{"formula": "CaSn3PbS5 (calcium tin lead sulfide)", "sg": "Imm2, no. 44", "xc": "PBEsol", "remark": "doubtful: the cell and its end members may not have kept one structure", "energy of mixing from CaPb4S5 and CaSn4S5 in the Immm structure [meV/atom]": -0.313}